First-principles data

r2SCAN+rVV10 run on SrPmAgTe3 [P21/m] finished: mean electron effective mass = 0.41 electron masses
DFT (r2SCAN) run on YbCd4O(BO3)3 [Cm] finished: mean electron effective mass = 44.00 electron masses
DFT (r2SCAN) run on Ca3(SeO3)2Cl2 [C2] finished: mean electron effective mass = 2.50 electron masses
DFT (r2SCAN) run on Pb3Ga3Ge2SbO14 [P321] finished: mean electron effective mass = 0.53 electron masses
r2SCAN+U run on CrSnVO6 [P42nm] finished: mean electron effective mass = 2.90 electron masses
r2SCAN+U run on MgFeAlO4 [Imma] finished: mean electron effective mass = 22.00 electron masses
r2SCAN+rVV10 run on Cs2TaI4Br2 [C2/m] finished: mean electron effective mass = 1.60 electron masses
r2SCAN+rVV10 run on Cs2Rb2HgSb2 [R-3m] finished: mean electron effective mass = 0.30 electron masses